DFT results

isotropic Eliashberg theory in PBEsol predicts that SrOs2P2 [I4/mmm] has an isotropic Migdal–Eliashberg critical temperature of 0.5 K.
isotropic Eliashberg theory in PBEsol predicts that PbPdTe [P2_13] has an isotropic Migdal–Eliashberg critical temperature of 0.0 K.
isotropic Eliashberg theory in PBEsol gives Lu2NH2 [P-3m1] an isotropic Migdal–Eliashberg critical temperature of 0.0 K.
isotropic Eliashberg theory in PBEsol predicts that rock-salt LaO [Fm-3m] has an isotropic Migdal–Eliashberg critical temperature of 2.8 K.